DFT results

Ta2WAlC2 [P3m1], neutral W vacancy (6-fold site), 48-atom cell | WC | electronic DOS in a window of about ±0.4 eV centered on the Fermi energy: 0.281 states/eV per atom
rhodium nickel phosphide RhNiP [P4/nmm, no. 129], substitutional Al on the Ni site, 1/8 substitution | LDA | electronic DOS in a window of about ±0.4 eV centered on the Fermi energy: 0.346 states/eV per atom